According to r2SCAN+rVV10, Ta2AlC(0001) (P63/mmc)/HgCdTe2(100) (P-4m2) [zincblende (110)] (remark: this method failed a lab check: work of separation) has a work of separation of 2.35 J/m². At the r2SCAN+rVV10 level, Sr2ZnN2(001) (I4/mmm)/YOF(01-12) (R-3m), coincidence cell 2 shows a work of separation of 0.584 J/m², a shortest distance across of 2.32 Å and an interface dipole of -1.20 eV. At the r2SCAN+rVV10 level, Sn(100) (I41/amd)/Ti3AlC(110) (Pm-3m) shows a work of separation of 3.20 J/m², a shortest distance across of 2.80 Å and a contact potential of 0.728 eV. At the r2SCAN+rVV10 level, Pt3Ge(101) (I4/mcm)/MoO2(010) (P21/c) shows a work of separation of 1.52 J/m², a shortest distance across of 1.82 Å and a contact potential of -0.738 eV. At the r2SCAN+rVV10 level, I-42d AgAlS2(101) on I4/mmm La2O2Te(103), fit 2 shows a work of separation of 0.786 J/m², a shortest distance across of 1.75 Å and an interface dipole of 1.42 eV. According to r2SCAN+rVV10, Au(111) (Fm-3m)/CaPtF6(01-12) (R-3) (remark: this method failed a lab check: work of separation) has a work of separation of 0.368 J/m². According to r2SCAN+rVV10, YSi2(10-10) (P6/mmm)/Ni3S2(10-11) (R32) has a work of separation of 2.12 J/m², a shortest distance across of 2.28 Å and a contact potential of -0.155 eV. According to r2SCAN+rVV10, AlNbO4(001) (C2/m)/InP(100) (F-43m) has a work of separation of 0.524 J/m², a shortest distance across of 2.31 Å and an interface dipole of -0.618 eV. According to r2SCAN+rVV10, YOF(0001) (R-3m)/Ca3SiO(110) (Pnma) has a work of separation of 0.625 J/m², a shortest distance across of 2.27 Å and an interface dipole of -0.826 eV. At the r2SCAN+rVV10 level, NbB2(11-20) (P6/mmm)/TiSi(001) (Pnma), coincidence cell 2 shows a work of separation of 3.15 J/m², a shortest distance across of 2.04 Å and a contact potential of 0.885 eV. According to r2SCAN+rVV10, Ba3SnO(110) (Pm-3m)/TaN(100) (Fm-3m) has a work of separation of 0.765 J/m², a shortest distance across of 2.73 Å and a contact potential of -1.34 eV. At the r2SCAN+rVV10 level, P42/nmc ZrO2(100) on Fm-3m GeTe(110), fit 2 shows a work of separation of 0.765 J/m², a shortest distance across of 1.88 Å and an interface dipole of -1.57 eV.